PBEsol run on PtNi3Al4 [C2/m] finished: lattice parameter a = 5.847 Å, cell length b = 11.61 Å, unit-cell parameter c = 2.921 Å
LDA run on Mo2SSe3 [P3m1], I substituting for S, 1 in 4 (remark: doubtful: it includes the strain energy of another functional's geometry) finished: substitution energy = 1.66 eV
PET-OMat-S (machine-learned potential) run on ordered Hf0.75Zr0.25N [Pm-3m] finished: shear modulus (VRH average) = 133.8 GPa, Young's modulus (Voigt–Reuss–Hill average) = 340.9 GPa, highest Γ-point phonon frequency of the simulation cell = 496.7 cm^-1, mixing energy relative to ZrN and HfN in the Fm-3m structure = 1.206 meV per atom, Poisson's ratio from the Hill-averaged bulk and shear moduli = 0.274, polycrystalline longitudinal sound velocity = 5.976 km/s
SevenNet-0 (machine-learned potential) run on ordered Ge0.75Si0.25 [P3m1], V_Si^× (site 2 of 2), Si-rich environment, 32 atoms per supercell finished: formation energy E_f = 1.32 eV